BaCdGeS4 (Fdd2): theory against experiment

Band gap. Calculations give 3.77 eV with TASK, 3.04 eV with r2SCAN+rVV10 and 3.79 eV with HSE06 hybrid DFT. Experiment gives 2.58 eV (orthorhombic).

Density. Calculations give 4.06 g/cm³ with r2SCAN+rVV10. Experiment gives 4.056 g/cm³ (orthorhombic, X-ray density).